First-principles data

crystal, space group, case, functional, remark, result, experimental value
Fe3Pd4Ni2, C2/m, -, PBEsol, -, volume per atom 12.8 Å³/atom, -
MoNbTi, "P3m1, No. 156", "(112̄0)-oriented surface, film 8.9 angstroms in thickness", PBEsol, -, D(E) averaged from about 0.2 eV below to about 0.2 eV above EF 1.211 states/eV per atom, -
Al₂Cu₃Pt₂, "R3m, No. 160", "neutral aluminum-site vacancy (next to 6 Al, 3 Cu and 3 Pt), 28-atom cell, μi = μi(pure element)", SevenNet-0 (machine-learned potential), -, energy of formation 1.15 eV, -
Au₆Mn₂Pd₃, "C2/m, No. 12", -, PBEsol, -, total magnetic moment per atom 0.77 μB per atom, -
FeRh₂Se₄, "P1̄, No. 2", -, r2SCAN-L, -, maximum site-projected spin moment 3.076 Bohr magnetons, -
TiTa2C2, C2/c, -, vdW-DF2, doubtful: it includes the strain energy of another functional's geometry, formation energy from the elements -0.60 eV/atom, -
CuAgAu2Ga4O8, C2/m, -, PBEsol, -, longitudinal sound velocity vl (polycrystalline) 5.331 km s⁻¹; polycrystalline shear wave velocity 2.622 km s⁻¹; Debye temperature (elastic) 386.4 K, -
Ba₄OS₃, "P4̄3m, No. 215", -, AM05, doubtful, directionally averaged hole effective mass (harmonic mean) 2.406 m0, -
ordered CdS₀.₈Se₀.₂, "I4̄, No. 82", "(100)-oriented surface, film 4.6 angstroms in thickness", HSE06, -, IP 6.61 eV, -
OZn, "I4/m, No. 87", "(110)-oriented surface, film 11.6 angstroms in thickness", WC, -, CBM depth below vacuum 4.41 eV, "OZn (wurtzite, P63mc): electron affinity 4.35 eV"
CoNi₃Pt₂, "P3m1, No. 156", "(112̄0)-oriented surface, film 5.3 angstroms in thickness", r2SCAN, -, work function Φ 4.70 eV, -
AlRh₂Sc₃, "P4/mmm, No. 123", "(110)-oriented surface, film 4.6 angstroms in thickness", PET-OMAD-S (machine-learned potential), -, E_surf 1.44 J/m2, -
P₂S₇, "P1̄, No. 2", "substitutional antimony impurity at the sulfur site (site 3 of 7), 1 out of 28", r2SCAN+D4, -, theoretical largest spacing between adjacent energy levels near the Fermi level 1.132 eV; theoretical energy gap between occupied and unoccupied states 1.132 eV, -
AlGa₂Mn₃, "Cmmm, No. 65", "(100)-oriented surface, film 3.8 angstroms in thickness", r2SCAN, -, average distance from each atom to its closest neighbor 2.655 angstrom; distance between the top and bottom atomic planes of the slab 2.221 angstrom; minimum atomic pair distance r_min 2.642 angstrom, -
CoCuTi₂, "Fm3̄m, No. 225", -, LDA (VWN), -, D(E) averaged from about 0.4 eV below to about 0.4 eV above EF 1.218 states/eV per atom, -
BCo₂Ni, "I4̄, No. 82", -, HISS, -, total magnetic moment per atom 0.99 μB per atom, -